DFT results

## Ge-I, Ga–vacancy pair, at the measured lattice, charge -3, atom: Ge with 1 Ga at 2.42 Å and 3 Ge at 2.44 to 2.47 Å, 2.4 Å from the defect
HSE06 ΔSCF on r2SCAN geometries results
remark: such values missed their lab check; one k-point can split like atoms by about 0.3 eV
ΔEB(Ge 2p) relative to the perfect crystal: -0.73 eV

## Ge(001)–GeO2 interface, Ge atom (bonded to 4 Ge at 2.45 to 2.78 Å; 4.4 Å from the defect's centre; 5.2 Å into the Ge from the interface) at interstitial H (charge -1; 7.8 Å into the Ge from the interface) in a stack
PBEsol ΔSCF on HSE06 geometries results
remark: atoms' shifts narrowly missed their lab check; one small model of the interface
Ge 2p BE shift vs. the same atom without the defect: -0.67 eV
contribution of initial-state effects to the germanium 2p XPS shift compared with the same atom without the defect: -0.63 eV
final-state relaxation contribution to the Ge 2p BE shift vs. the same atom with no defect: -0.04 eV

## pseudomorphic Si0.5Ge0.5 on Si(001), Ge atom (bonded to 2 Si at 2.40 to 2.55 Å and 1 Ge at 2.46 Å; 2.0 Å from the defect's centre; 6.3 Å into the Si0.5Ge0.5 from the interface) at a Ge vacancy (charge 0; 4.9 Å into the Si0.5Ge0.5 from the interface) in a stack
r2SCAN ΔSCF on HSE06 geometries results
remark: atoms' shifts narrowly missed their lab check; one small model of the interface
Ge 2p BE shift vs. the same atom without the defect: -0.17 eV